First-principles data

crystal & space group & functional & enthalpy of formation [eV atom⁻¹] \\
\hline
MgZn5S6 & P3m1, #156 & DFT (r2SCAN) & -1.1 \\